With LDA, we obtain for AgSbO2 [P4mm] a m<sub>e</sub>* of 0.70 m_0. With PET-MAD-S 1.6+D3(BJ) (machine-learned potential), we obtain for SnCO4 [Cc] (-1% biaxial strain in the (001) plane) an E<sub>strained</sub> − E<sub>unstrained</sub> of 0.861 meV atom⁻¹ and an average in-plane stress (tensile positive) of -1.163 GPa. With GGA-PBE, we obtain for NiFe [Pm-3m, No. 221] a ΔE<sub>f</sub> of 0.08 eV per atom. With WC, we obtain for ordered LiTa<sub>0.5</sub>Nb<sub>0.5</sub>O<sub>3</sub> [R3, No. 146] (-1.5% biaxial strain in the (0001) plane) a calculated band gap of 3.41 eV. With MACE-MPA-0 (machine-learned potential), we obtain for ScCuMn<sub>2</sub>S<sub>4</sub> [P4/mmm, No. 123] a mean atomic volume of 16.4 Å^3/atom. Calculations on Na<sub>2</sub>NbNO<sub>6</sub> [R32, No. 155] with revPBE yield a mean atomic volume of 17.1 Å^3/atom. With MACE-MPA-0 (machine-learned potential), we obtain for ordered InP<sub>0.5</sub>As<sub>0.5</sub> [R3m, No. 160] a mean atomic volume of 28.1 Å^3/atom. Calculations on ZrNiSi<sub>2</sub> [Pmn2<sub>1</sub>, No. 31] (-0.5% biaxial strain in the (001) plane) with MACE-MPA-0 (machine-learned potential) yield an E<sub>strained</sub> − E<sub>unstrained</sub> of 0.587 meV atom⁻¹ and an average in-plane stress (tensile positive) of -1.307 GPa.